{"compound": "gaseous W(OMe)3", "system": "name: trimethoxotungsten", "method": "ωB97M-V//ωB97X-D3(BJ)", "energy change on structural relaxation of the cation after vertical ionization [eV]": -0.91}
{"compound": "gaseous FeF(CO)", "system": "name: carbonylfluoroiron", "method": "ωB97M-V//ωB97X-D3(BJ)", "remark": "not a one-electron transition, so may not be a spectrum's first strong band", "energy change on structural relaxation of the cation after vertical ionization [eV]": -0.88}
{"compound": "gaseous AlMe2(O2CH)", "system": "name: (formato)dimethylaluminium", "method": "ωB97M-V//ωB97X-D3(BJ)", "energy change on structural relaxation of the cation after vertical ionization [eV]": -0.78}
{"compound": "gaseous SiEt2", "system": "name: diethylsilicon", "method": "ωB97M-V//ωB97X-D3(BJ)", "energy change on structural relaxation of the cation after vertical ionization [eV]": -0.45, "energy of the relaxed anion relative to the anion at the neutral geometry [eV]": -0.11}
{"compound": "gaseous Sb(NMe2)3", "system": "name: tris(dimethylamido)antimony", "method": "ωB97M-V//ωB97X-D3(BJ)", "energy change on structural relaxation of the cation after vertical ionization [eV]": -0.46}
{"compound": "gaseous BH(CO)", "system": "name: carbonylhydridoboron", "method": "ωB97M-V//ωB97X-D3(BJ)", "energy change on structural relaxation of the cation after vertical ionization [eV]": -0.20, "energy of the relaxed anion relative to the anion at the neutral geometry [eV]": -0.08}
{"compound": "gaseous GeHI", "system": "name: iodogermylene", "method": "ωB97M-V//ωB97X-D3(BJ)", "energy change on structural relaxation of the cation after vertical ionization [eV]": -0.14, "energy of the relaxed anion relative to the anion at the neutral geometry [eV]": -0.18}
{"compound": "gaseous Si2HCl5", "system": "name: pentachlorodisilane", "method": "ωB97M-V//ωB97X-D3(BJ)", "energy change on structural relaxation of the cation after vertical ionization [eV]": -0.75}